Q: What does r2SCAN with spin–orbit coupling give for ScZr₂Co₉ in No. 166?
A: The Sc orbital moment for magnetization along the c axis is -0.032 μ_B, the Zr orbital moment for magnetization along the c axis is -0.027 μ_B, the orbital contribution to the Sc magnetic moment with spins oriented along the a axis is -0.018 μ_B and the orbital contribution to the Zr magnetic moment with spins oriented along the a axis is -0.023 μ_B.

Task: estimate the r2SCAN result for ilmenite-type ZnGeO₃.
Answer: hole Fröhlich parameter αh 4.22 and hole polaron binding energy 324 meV

Q: What does r2SCAN give for Ca₂TaPt₃Si₄ in No. 115?
A: The principal component of the electric field gradient at the tantalum site is 3.94 ×10²¹ V/m².

Q: What does r2SCAN with spin–orbit coupling give for Fe2Ni3Rh4 in C2/m?
A: The local orbital moment on Fe with [1 0 −0.70] as the spin quantisation axis is 0.065 μ_B and the local orbital moment on Fe with [0.44 0 1] as the spin quantisation axis is 0.061 μ_B.

Q: What does r2SCAN with spin–orbit coupling give for Co₂NiIr₃ in No. 65?
A: The MAE density is 5.34 MJ/m³ and the magnetocrystalline energy is 0.84 meV per magnetic atom.

Q: What does r2SCAN give for Ti3AuCN in P-3m1?
A: The principal component of the electric field gradient at the gold site is -33.8 ×10²¹ V/m², the ηQ(Au) is 0.00, the absolute value of the nuclear quadrupole coupling constant of gold is 447 MHz and the highest nuclear quadrupole resonance frequency of gold is 223 MHz.

Q: What does r2SCAN+rVV10 with HSE06 band edges give for PtSb(10-10) deposited on Bi₂Se₃O₁₀(110) (remark: this method failed a lab check: a barrier's change between two metals on one substrate)?
A: The Ec − EF at the interface is 0.90 eV.

Task: estimate the r2SCAN with spin–orbit coupling result for Li₂RuBr₆ in No. 162.
Answer: local orbital moment on Ru with [−0.02 0 1] as the spin quantisation axis 0.188 μ_B, local orbital moment on Br with [−0.02 0 1] as the spin quantisation axis 0.010 μ_B, local orbital moment on Ru with [1 0 0.02] as the spin quantisation axis 0.191 μ_B and local orbital moment on Br with [1 0 0.02] as the spin quantisation axis 0.009 μ_B

Q: What does r2SCAN+rVV10 give for C₁₄H₁₆CoO₉ in No. 2?
A: The average volume per atom is 8.5 Å3/atom.

Task: estimate the r2SCAN+rVV10 result for Cmc21 Si2N2O(100) on Pnna SnWO4(010).
Answer: interfacial work of separation 1.08 J/m² and interface dipole barrier -0.16 eV

Task: estimate the r2SCAN result for HfZrCo₂Ir₂Zn₂ in No. 115.
Answer: ηQ(Hf) 0.09

Q: What does HSE06 with spin–orbit coupling give for holes in marcasite-type FeSe2 in Pnnm?
A: The Seebeck coefficient α for a doping density of 1e+18/cm³ at 600 K is 560 uV/K, the Seebeck coefficient α for a doping density of 1e+19/cm³ at 600 K is 363 uV/K, the Seebeck coefficient α for a doping density of 1e+20/cm³ at 600 K is 178 uV/K and the Seebeck coefficient α for a doping density of 1e+21/cm³ at 600 K is 58 uV/K.

Task: estimate the r2SCAN result for Ta₂Pt₉In in No. 123.
Answer: principal component of the electric field gradient at the tantalum site -0.41 ×10²¹ V/m², absolute value of the nuclear quadrupole coupling constant of tantalum 31.2 MHz and highest nuclear quadrupole resonance frequency of tantalum 6.69 MHz

Q: What does r2SCAN+rVV10 give for Ti₃IrSe₈ in No. 166?
A: The principal component of the electric field gradient at the iridium site is -15.0 ×10²¹ V/m² and the ηQ(Ir) is 0.00.

Task: estimate the r2SCAN+rVV10 result for the 193Ir Mössbauer parameters of IrSbBr₆ in No. 5.
Answer: Mössbauer quadrupole splitting of iridium 0.30 mm/s, principal component of the electric field gradient at the iridium site 1.76 ×10²¹ V/m² and ηQ(Ir) 0.75

Q: What does r2SCAN give for the 197Au Mössbauer parameters of Mg₆AuZn₂ in No. 164?
A: The Mössbauer quadrupole splitting of gold is 0.47 mm/s, the principal component of the electric field gradient at the gold site is 4.44 ×10²¹ V/m² and the ηQ(Au) is 0.00.